Task: estimate the r2SCAN, from the optical spectrum result for hexagonal Li-Cu-Sn compound LiCu<sub>2</sub>Sn (space group P6<sub>3</sub>/mmc).
Answer: ω<sub>p</sub>,intra 6.15 eV

Task: estimate the r2SCAN+rVV10 result for hexagonal RaSrAs<sub>2</sub> (radium strontium arsenide) (space group P-6m2).
Answer: formation energy -1.2 eV per atom